Computed values

ordered Mg0.5Zn0.5O (Pmmn), (100) slab, slab thickness = 9.0 Å
functional: r2SCAN meta-GGA
ionisation energy: 5.00 eV

YLaSbO2 (I4mm), neutral vacant Sb site, 25-site supercell
functional: rev-vdW-DF2
remark: doubtful: the cell's symmetry or starting geometry may have kept it from a lower structure
electronic density of states near the Fermi level (within about 0.4 eV): 0.210 states/eV per atom

Ca6FeN5 (P63/mcm)
functional: MS0
remark: doubtful: the cells may differ in a second way, such as a distortion that only some of them made, so their differences needn't come from the stated change
electronic density of states near the Fermi level (within about 0.4 eV): 0.195 states/eV per atom

TiLiTe2 (P-3m1), (11-20) slab, slab thickness = 9.7 Å
functional: DFT-LDA
remark: doubtful
WF: 4.61 eV

TaHf3S2Se6 (P2/m), neutral Se-on-S antisite, 36-atom simulation cell, with respect to the elemental phases
functional: r2SCAN+D3(BJ)
defect formation energy: 0.51 eV

AlSc2YN4 (R-3m), neutral vacant N site (next to 3 Sc and 3 Y), 32-atom simulation cell, with respect to the elemental phases
functional: SCAN
remark: doubtful: it includes the strain energy of another functional's geometry
defect formation energy: 4.32 eV

ordered Cd0.8Zn0.2S0.2Se0.8 (R3m), neutral interstitial S, 30-atom simulation cell, with respect to the elemental phases
functional: DFT-LDA
remark: doubtful: it includes the strain energy of another functional's geometry
defect formation energy: 1.11 eV

Ni3VSe4 (P-43m), Pt substituting for Ni, 1-in-12 replacement
functional: PBEsol+DMFT
largest long-lived d-shell local moment in the paramagnetic state: 0.251 Bohr magnetons
largest unscreened (instantaneous) d-shell local moment: 1.836 Bohr magnetons

W8Nb2Ta (C2/m), (001) slab, slab thickness = 13.7 Å
functional: r2SCAN meta-GGA
average nearest-neighbor distance ⟨dNN⟩: 2.699 Å
separation of the film's two opposite outermost atomic planes: 12.73 Å
minimum interatomic distance: 2.565 Å

InAu2 (I4/mcm), (101) slab, slab thickness = 6.8 Å
functional: DFT (PBEsol)
surface energy γ: 0.76 J/m2

CoYb3 (Pnma), (100) slab, slab thickness = 14.3 Å
functional: TM
WF: 2.86 eV

ordered In0.2Al0.8P (I-4), (100) slab, slab thickness = 4.4 Å
functional: r2SCAN+D3(BJ)-ATM
ionisation energy: 5.87 eV

InAl2B2As5 (Cm), (010) surface, 7.5 Å film
functional: BEEF-vdW
computed min. direct gap: 1.018 eV

Ti2ZrN3 (C2/m)
functional: MACE-MPA-0 (machine-learned potential)
heat of formation: -1.71 eV atom⁻¹

CuZr4Mg (P4/mmm), Al substituting for Mg, 1-in-4 replacement
functional: HSE06 hybrid DFT
electronic density of states near the Fermi level (within about 0.4 eV): 0.673 states/eV per atom

ordered Hf0.5Ti1.5CN (P4mm), Mn substituting for Ti (site 1 of 3), 1-in-12 replacement
functional: DFT (PBEsol)
electronic density of states near the Fermi level (within about 0.4 eV): 0.330 states/eV per atom
spin polarization near the Fermi level: 11.43 %
net spin magnetization integrated over the cell: 3.269 Bohr magnetons
maximum atom-resolved spin moment: 2.939 Bohr magnetons

Pd8NbTi2 (C2/m), (100) slab, slab thickness = 13.2 Å
functional: r2SCAN+rVV10
remark: doubtful: it includes the strain energy of another functional's geometry
surface energy γ: 2.41 J/m2

MgZr3Pt2PdIn2 (Amm2)
functional: v2-sregTM
electronic density of states near the Fermi level (within about 0.2 eV): 0.457 states/eV per atom

BiCa8Sb5 (I-4), neutral interstitial Ca, 28-atom simulation cell, with respect to the elemental phases
functional: MS-PBEl
remark: doubtful: it includes the strain energy of another functional's geometry
defect formation energy: 0.82 eV

Pt4In (C2/c), Cd substituting for In, 1 in 6
functional: HSE06 hybrid DFT
electronic density of states near the Fermi level (within about 0.4 eV): 0.471 states/eV per atom

MoTa3Si2 (Fmm2), (110) slab, slab thickness = 8.7 Å
functional: WC
electronic density of states near the Fermi level (within about 0.2 eV): 0.704 states/eV per atom

ZnCdMgSe3 (P63mc), (10-10) slab, slab thickness = 10.8 Å
functional: DFT-LDA
remark: doubtful: it includes the strain energy of another functional's geometry
surface energy γ: 0.46 J/m2

ordered Sn0.5Ge0.5Se0.5Te0.5 (R3m), (010) slab, slab thickness = 8.3 Å
functional: r2SCAN meta-GGA
ionisation energy: 4.78 eV

SnMn2F6 (P-31m), neutral vacant F site, 27-site supercell
functional: DFT (PBEsol)
net spin magnetization integrated over the cell: 29 Bohr magnetons
maximum atom-resolved spin moment: 4.322 Bohr magnetons

KCuO2 (potassium cuprate(III)) (Cmcm), (100) slab, slab thickness = 11.2 Å
functional: GAM
ionisation energy: 3.66 eV

B2 cobalt monoaluminide, Hf substituting for Al, with 12.5% hafnium
functional: HSE06 hybrid DFT
electronic density of states near the Fermi level (within about 0.4 eV): 0.319 states/eV per atom
spin polarization near the Fermi level: 2.28 %
maximum atom-resolved spin moment: 0.870 Bohr magnetons

Mg7ZnO8 (R-3m), In substituting for Mg (site 2 of 4), 14.3% In
functional: HSE06 hybrid DFT
remark: doubtful
computed largest energy gap near the Fermi level: 1.298 eV
net spin magnetization integrated over the cell: 0.440 Bohr magnetons
maximum atom-resolved spin moment: 0.143 Bohr magnetons

BaSrNCl (R3m), K substituting for Sr, 1 in 7
functional: DD-r2SCANH
computed gap between the highest occupied and lowest unoccupied levels: 0.000 eV
net spin magnetization integrated over the cell: 1 Bohr magnetons
maximum atom-resolved spin moment: 0.245 Bohr magnetons

CaPS3, sheet
functional: r2SCAN meta-GGA
EA: 4.09 eV

TiSi4C5 (I-4), neutral Si-on-C antisite (next to 4 Si), 40-site supercell
functional: HSE06 hybrid DFT
mean radial shift ⟨Δr⟩ of the defect's first neighbours (negative if inward): 0.296 Å
maximum displacement of a host atom from its unrelaxed position: 0.296 Å

GaZnAg2Sc4 (R-3m), Ta substituting for Sc (next to 4 Ag, 3 Ga and 1 Zn), 1-in-16 replacement
functional: HSE06 hybrid DFT
electronic density of states near the Fermi level (within about 0.4 eV): 0.544 states/eV per atom

Ni5Fe (Cmmm), (010) slab, slab thickness = 10.4 Å
functional: DFT-LDA
computed Eg: 0.00 eV